{"formula": "Ti3AlC(001)/m-HfO2(001)/Ti3AlC(001) stack with an interstitial F", "case": "in the electrode, 4.1 Å from interface 1, 7.5×10¹³ cm⁻²", "xc": "r²SCAN", "remark": "one site in one model; not checked against measurements", "defect formation energy, E_F set by the metal electrode, μ from the total energy of the F2 molecule [eV]": -2.46}
{"formula": "amorphous oxide with a metal composition of In:Ga:Zn = 1:2:1", "case": "O atom (bonded to 2 In and 2 Ga at 1.86 to 2.32 Å), sample 3, generated by quenching, no defect introduced", "xc": "r²SCAN", "remark": "such values missed their lab check; a learned potential made the glass", "¹⁷O NMR quadrupolar coupling parameter C_Q [MHz]": 2.27, "EFG asymmetry parameter η": 0.72}
{"formula": "a vacancy of Ga in free-standing monolayer GaSe", "xc": "HSE", "thermodynamically stable charge state with the Fermi level at mid-gap [e]": -1, "maximum stable charge state [e]": 1, "most negative stable charge state [e]": -1}
{"formula": "oxygen vacancy (V_O) in amorphous indium zinc oxide with In:Zn = 1:3", "case": "structure 3, 153 atoms per cell", "xc": "r²SCAN", "remark": "a learned potential made the glass; not checked against measurements", "activation energy for long-range migration out of the deepest trap site, charge +2 [eV]": 1.54}
{"formula": "Al-doped polar orthorhombic HfO2 (Pca2₁) with Al on 12.5% of cation sites, compensating vacancies on 3.12% of O sites, and the dopants filling adjacent cation planes normal to b in turn", "case": "zero stress, Hf28Al4O62 supercell, homogeneous switching via Pbcm with O atoms crossing the cation planes", "xc": "HSE06 on r2SCAN+rVV10 geometries", "theoretical VBM–CBM gap (at the transition state) [eV]": 5.51}
{"formula": "hydroxylated anatase TiO2(001), with 4.7 terminal OH per nm²", "case": "etch step *Ti + *OH + HBr(g) → *Ti-Br + H2O(g) (HBr turning OH into H2O), 1.28 nm² cell", "xc": "RPBE//r2SCAN+rVV10", "remark": "not checked against measurements; a barrierless path may exist; a higher saddle may lie on the way; the saddle covers only a later part of the step; the saddle covers only part of the step", "energy barrier of the back reaction from the adsorbed products [eV]": 0.23}
{"formula": "amorphous In-Ga-Zn oxide (In:Ga:Zn = 2:1:3)", "case": "O atom (bonded to 1 In, 1 Ga and 2 Zn; 3.80 Å from the defect) at interstitial H (charge -1; as a hydroxyl; nearest metals Zn at 2.4 Å, Zn at 2.5 Å, In at 2.6 Å, In at 2.6 Å and In at 2.7 Å)", "xc": "r²SCAN", "remark": "such values missed their lab check; a learned potential made the glass; metals trap two of the electrons, and in HSE06 such forms are almost never as stable as charge +1; includes a lasting rearrangement of the glass; the sign means little, as η is near 1", "¹⁷O NMR quadrupolar coupling parameter C_Q [MHz]": 2.03, "EFG asymmetry parameter η": 0.95}
{"formula": "reaction Ir(cod)(Cp)* → Ir(cyclo[CCHCHCHCH])(cod)* + H* on Ir(111)", "case": "cod: 1,5-cyclooctadiene", "xc": "harmonic transition-state theory on RPBE//rev-vdW-DF2", "remark": "the barrier may be too low, as DFT didn't follow the whole path", "log10 of the reverse rate coefficient in s⁻¹ per surface site at 300 °C, for unit coverages of the reacting species": -3.2, "log10 of the reactive sticking coefficient at 300 °C": -9.8}
{"formula": "attack of F⁻(aq) that cleaves the Al–O linkage in Al(OH)2(H2O)–OSi(OH)3 (a molecular model of aluminum silicate)", "case": "microsolvated by 3 extra waters, 1 mol/L etchant, metal binds the entering ligand first", "xc": "ωB97M-V/SMD//B3LYP-D4", "remark": "this method missed its lab check; the metal has fewer neighbors than in many solids, so may react far more easily than its film; the metal may hold too few waters; ωB97M-V's barriers on metals are below measured ones; forms with a further bridge, which can be much lower, were left out", "gas-phase electronic term ΔE‡_gas of the Gibbs energy of activation at 25 °C [kJ/mol]": 67.9, "continuum solvation contribution to the Gibbs energy of activation at 25 °C [kJ/mol]": -1.1, "zero-point vibrational energy (ZPVE) contribution to the Gibbs energy of activation at 25 °C [kJ/mol]": -5.8, "finite-temperature enthalpy correction to the Gibbs free energy barrier (without ZPVE) at 25 °C [kJ/mol]": -6.1, "ΔG‡ − ΔH‡ at 25 °C (entropic term, −TΔS‡) [kJ/mol]": 12.7}
{"formula": "Si(100)-(2×1) with two H atoms per dimer, one at each end", "case": "O atom (in C5H6F3O2; bonded to C, and to Si of the surface; accepting an H bond from O) of reacted trifluoroacetylacetone (enol) (turned into C5H6F3O2 (with H from the slab, on Si)), at a coverage of 0.85/nm²", "xc": "PBEsol ΔSCF on r2SCAN+rVV10 geometries", "remark": "its lab check passed, but had no case like this; other products may be lower", "oxygen 1s ionisation energy referred to the adsorbate-free surface's vacuum level after calibration against a single measured line [eV]": 536.89}
{"formula": "the gas-phase dissociative electron attachment e⁻ + ZnMe(NSi2H6) → ZnMe⁻ + NSi2H6", "xc": "PBE0-D3(BJ)//ωB97X-D3(BJ)", "remark": "not checked against measurements", "thermochemical threshold at 0 K [eV]": 3.18}
{"formula": "added Ir atom in a-Si3N4", "case": "defect charge 0, ensemble average over cells", "xc": "r²SCAN", "remark": "not checked against measurements; a learned potential made the glass; the guest binds to a flaw of the glass in some cells", "barrier for 10 Å migration out of its deepest site [eV]": 4.01}